DFT results

According to PBE0-D3(BJ)//ωB97X-D3(BJ), the gas-phase ion-pair formation e⁻ + Ta(allyl)Cl4 → Ta(allyl)Cl3⁺ + Cl⁻ + e⁻ (remark: not checked against measurements) has a thermochemical threshold energy at 0 K of 6.75 eV. At the transition-state theory on r2SCAN+rVV10 level, the etch step (*Si)(*SiH)2SiH + HBr(g) → (*Si)(*SiH)SiHBr + *SiH2 (HBr breaking the Si-Si chain bond) on (110) surface of silicon with every outermost atom terminated by a single hydrogen atom (A_cell = 1.25 nm²) (remark: this method missed its lab check on barriers) shows a log10 of the rate of crossing the barrier in s⁻¹ (from the gas at 1 Torr, per free site, 25 °C) of -21.5, a log10 of the rate of crossing the barrier in s⁻¹ (from the gas at 1 Torr, per free site, 250 °C) of -10.9, a log10 of the rate of crossing the barrier in s⁻¹ (from the gas at 1 Torr, per free site, 600 °C) of -5.1 and a log10 of the rate constant of crossing the barrier in s⁻¹ (from the adsorbed state, 25 °C) of -14.3.